At the DFT (r2SCAN) level, Ru2NdGe2 (101) (I4/mmm, tetragonal) (outermost layer Ge, subsurface Ru) shows an electron work function of 4.61 eV.